{"compound": "ClITl", "space_group": "I4/mmm, no. 139", "method": "HSE", "calculated minimum direct energy gap [eV]": 2.60}